Calculated properties

Q: What does r²SCAN give for tetragonal Zr-Mn-Pd compound Zr₂MnPd (P4/mmm)?
A: The heat of formation is -0.4 eV/atom.

Task: estimate the r²SCAN result for monoclinic ordered Ag₂In₀.₅Ga₀.₅ (C2/m).
Answer: absorptive part of the interband relative permittivity at 3 eV 8.7 and absorptive part of the interband relative permittivity at 5 eV 3.3

Task: estimate the r2SCAN with spin–orbit coupling result for InAlTeO6 (P-31c).
Answer: spin-splitting energy ΔE (VB) 0.00 meV, coefficient α of the SOC-induced valence-band spin splitting 0.00 eV Å, SOC-induced conduction-band spin splitting 0.00 meV and coefficient α of the linear-in-k spin splitting in the conduction band 0.00 eV Å

Q: What does r²SCAN give for Sc12AgAl3 (P4/mmm)?
A: The mean Bader atomic volume of scandium is 15.9 Å³, the mean Bader atomic volume of silver is 37.2 Å³ and the mean Bader atomic volume of aluminum is 36.7 Å³.

Q: What does r²SCAN give for Y3Pt2Si4 (C2/m)?
A: The minimum platinum–silicon bond distance d_min is 2.35 angstrom, the dNN(Si–Si) is 2.35 angstrom and the minimum yttrium–silicon bond distance d_min is 3.09 angstrom.

Task: estimate the r²SCAN result for CrGa2 (P4/mmm) (remark: metallic, and in good metals electrons carry most of the heat).
Answer: bulk-to-shear modulus ratio 1.39, longitudinal speed of sound 4.82 km/s, sound velocity vT (shear mode) 2.92 km/s, average sound speed v_avg 3.23 km/s, Debye temperature θD 373 K and κ_min 0.89 W/(m K)

Q: What does r²SCAN give for monoclinic yttrium sulfide Y₂S₃ (P2₁/m)?
A: The bulk-to-shear modulus ratio is 2.29, the longitudinal speed of sound is 5.53 km/s, the sound velocity vT (shear mode) is 2.90 km/s, the average sound speed v_avg is 3.25 km/s, the Debye temperature θD is 339 K and the κ_min is 0.77 W/(m K).

Q: What does r²SCAN give for orthorhombic V-Cr compound VCr₃ (Immm)?
A: The volume scaling exponent of the magnetic moment is 2.24 and the B is 113 GPa.

Task: estimate the r²SCAN result for Rb2Mg3ScF12 (R-3m).
Answer: EFG tensor eigenvalue Vzz for Rb -0.03 ×10²¹ V/m², EFG tensor eigenvalue Vzz for Mg 0.61 ×10²¹ V/m², quadrupole asymmetry parameter for magnesium 0.52, magnitude of e²qQ/h at the Mg site 2.95 MHz, maximum magnesium nuclear quadrupole resonance (NQR) frequency 0.844 MHz and EFG tensor eigenvalue Vzz for Sc 1.38 ×10²¹ V/m²

Q: What does r2SCAN shifted to the HSE06 gap give for PrTa3O9 (P21/m)?
A: The zero-frequency electronic refractive index is 2.12, the ε_inf is 4.49, the n(589 nm) is 2.17, the long-wavelength birefringence is 0.103, the optical anisotropy Δn (589 nm) is 0.118 and the reciprocal dispersive power is 30.

Task: estimate the r²SCAN result for Sr2Pt4SnGe3 (P-4m2).
Answer: minimum platinum–germanium bond distance d_min 2.50 angstrom, minimum platinum–tin bond distance d_min 2.64 angstrom and minimum strontium–platinum bond distance d_min 3.36 angstrom

Task: estimate the r²SCAN result for trigonal zinc tin fluoride ZnSnF₆ (P3̄1c).
Answer: incompressibility 39 GPa

Q: What does r²SCAN give for rhombohedral calcium rhodium germanide Ca₂Rh₃Ge (R3̄m)?
A: The width of the hyperbolic frequency range is 0.00 eV and the average interband dielectric loss factor ε″ over the 800–2500 nm band is 37.

Task: estimate the r²SCAN result for tetragonal Hf₂NiPdCu₂Ga₂ (P4̄m2).
Answer: worst-axis resistivity scaling figure of merit ρ0 × λ 19.5 ×10⁻¹⁶ Ω m²

Task: estimate the r²SCAN result for Ni3Au2Ga2 (R-3m).
Answer: reflectivity for light of wavelength 450 nm 40 %, reflectivity for light of wavelength 550 nm 54 %, reflectivity for light of wavelength 633 nm 60 % and reflectivity for light of wavelength 650 nm 61 %

Task: estimate the r2SCAN+rVV10 result for Tl3Bi2InS6 (C2/m).
Answer: computed spin-orbit-corrected direct band-gap energy 1.00 eV

Q: What does r²SCAN give for orthorhombic V-W-Ni-Ir compound VWNiIr (Pmmm)?
A: The V 3d PDOS at EF (states/eV/V atom) is 0.77, the W 5d PDOS at EF (states/eV/W atom) is 0.54, the Ni 3d PDOS at EF (states/eV/Ni atom) is 0.36 and the Ir 5d PDOS at EF (states/eV/Ir atom) is 0.28.

Q: What does r2SCAN+U give for tetragonal rubidium cobalt oxide RbCoO₂ (I4̄2d)?
A: The mn* parallel to the (001) plane is 2.5 mₑ and the electron effective mass along the c axis is 2.4 mₑ.

Q: What does r²SCAN give for orthorhombic Fe-Rh-Zn compound FeRh₁₄Zn (Amm2)?
A: The iron 3d occupation number per atom is 6.4, the iron 3d band centre (filled states only, Fermi level at zero) is -3.72 eV, the rhodium 4d occupation number per atom is 8.2, the rhodium 4d band centre (filled states only, Fermi level at zero) is -3.04 eV, the zinc 3d occupation number per atom is 10 and the zinc 3d band centre (filled states only, Fermi level at zero) is -7.21 eV.

Q: What does HSE give for monoclinic cobalt niobium selenide Co₂NbSe₃ (P2₁/m)?
A: The computed direct band gap is 0.18 eV.

Task: estimate the r²SCAN result for monoclinic Np₂NCl₃ (C2/m).
Answer: average electron effective mass 3.80 mₑ

Q: What does r²SCAN give for hexagonal Sr-Pt-Ga compound SrPtGa (P6₃/mmc)?
A: The worst-axis resistivity scaling figure of merit ρ0 × λ is 20.3 ×10⁻¹⁶ Ω m².

Q: What does r²SCAN give for tetragonal manganese platinum germanide MnPt₉Ge₂ (P4/mmm)?
A: The average Mn Bader charge is 1.12 e, the average Pt Bader charge is -0.30 e and the average Ge Bader charge is 0.81 e.

Task: estimate the r²SCAN result for orthorhombic terbium iron carbide TbFeC₂ (Amm2).
Answer: Tb 5d PDOS at EF (states/eV/Tb atom) 0.035, Fe 3d PDOS at EF (states/eV/Fe atom) 0.055 and C 2p PDOS at EF (states/eV/C atom) 0.017

Task: estimate the r²SCAN result for tetragonal palladium indium antimonide Pd₁₂InSb₃ (P4/mmm).
Answer: heat of formation -0.4 eV/atom

Task: estimate the r²SCAN result for monoclinic Ni-Zn-Ga compound NiZn₈Ga₂ (C2/m).
Answer: volume 15 Å³/atom

Q: What does r²SCAN give for rhombohedral yttrium indium nitride Y₂InN (R3̄m)?
A: The average interband dielectric loss factor ε″ over the 800–2500 nm band is 14.

Task: estimate the r²SCAN result for LaRhZn2 (Cmcm).
Answer: mean Bader atomic volume of lanthanum 22.1 Å³, mean Bader atomic volume of rhodium 21.3 Å³ and mean Bader atomic volume of zinc 17.5 Å³

Q: What does r2SCAN+rVV10 give for cubic francium sodium bismuth bromide Fr₂NaBiBr₆ (Fm3̄m)?
A: The valence-band separation Ev1 − Ev2 is 0.20 eV.

Q: What does r2SCAN+U give for Tl2LaCu3F12 (P-1)?
A: The heat of formation is -2.4 eV/atom.

Task: estimate the r²SCAN result for hexagonal Zr₄InC₂As (P6̄m2).
Answer: reflectance trough wavelength 390 nm and R at the reflectance dip 40 %

Q: What does r2SCAN+rVV10 give for Sb4As3Se (Pm)?
A: The volume-normalized absorption cross section of a small nanosphere in water (400–700 nm) is 8.1 μm²/μm³ and the volume-normalized absorption cross section of a small nanosphere in water (700–1350 nm) is 2.2 μm²/μm³.